DFT-HSE06 predicts that the Si_Al–Hf_Al center in alpha-aluminum oxide (charge +1, spin 1/2, about C3 symmetry) (remark: this charge is never the stable one) has a net spin on all the Al atoms of 0.02 electrons, a net spin on all the Hf atoms of 0.12 electrons, a net spin on all the O atoms of 0.44 electrons and a net spin on all the Si atoms of 0.42 electrons. r2SCAN on HSE06 geometries gives a Ni_Al center in 2H-aluminum nitride (charge -2, spin 1/2, about Cs symmetry) a net spin on all the Al atoms of -0.02 electrons, a net spin on all the N atoms of 0.07 electrons and a net spin on all the Ni atoms of 0.95 electrons.